At the DFT-HSE06 level, Nb on Ga's site in wurtzite GaN (space group P63mc) (charge 0, spin 1, about C3v symmetry, nucleus: Ga with 4 N at 1.94 to 1.97 Å, 3.09 Å from the atom with the most spin, mean of 3 alike) (remark: the isotropic part lacks core polarization) shows a ⁶⁹Ga principal hyperfine coupling constant (smallest in magnitude) of 55.3 MHz, a ⁶⁹Ga A-tensor eigenvalue of intermediate magnitude of 55.9 MHz and a largest-magnitude principal value of the ⁶⁹Ga hyperfine tensor of 60.3 MHz.